Calculated properties

## pristine Cu(111), surface Cu atom (bonded to 9 Cu, and to F of the adsorbate; 0.1 Å above the adsorbate-free surface's top heavy atom; one of 2 alike) beside intact adsorbed GaF3, coverage = 1.14/nm2
r²SCAN ΔSCF on r²SCAN+rVV10 geometries results
remark: its lab check passed, but had no case like this
Cu 2p3/2 core-level binding energy relative to EF (calibrated against one experimental peak): 932.35 eV
copper 2p3/2 core-electron binding energy shift (ΔCEBE) from the same level in the substrate: -0.46 eV
initial-state Cu 2p3/2 chemical shift referenced to the substrate signal: -0.46 eV
Cu 2p3/2 core-level shift from the substrate line (final-state part only): 0.00 eV

## pristine Al(111), Cu atom (in C5H7CuO2; bonded to O, and to 3 Al of the surface) of the adsorbed product of the step Cu(acac)2 → Cu(acac)* + acac*, coverage = 0.91/nm2
PBEsol ΔSCF on r²SCAN+rVV10 geometries results
remark: its lab check passed, but had no case like this; its calibration, in a metal, may not carry over; the product may have lower forms; less sure for a transition metal in a compound
Cu 2p3/2 core-level binding energy relative to EF (calibrated against one experimental peak): 933.00 eV

## clean (111)-oriented Cu₂O surface, surface Cu atom (bonded to O, and to Cl of the adsorbate; 0.6 Å below the adsorbate-free surface's top heavy atom) beside reacted Si2Cl6 (split into Cl4Si2 (on Cu and O) and 2 × Cl (on Cu)), coverage = 0.81/nm2
HSE06 ΔSCF on r²SCAN+rVV10 geometries results
remark: its lab check passed, but had no case like this; another termination may be more stable; the surface is metastable, as it has a lower form; its calibration, in a metal, may not carry over; other products may be lower; less sure for a transition metal in a compound
binding energy Eb of the copper 2p3/2 level with respect to the vacuum level of the surface without adsorbates (calibrated to one measured line): 937.45 eV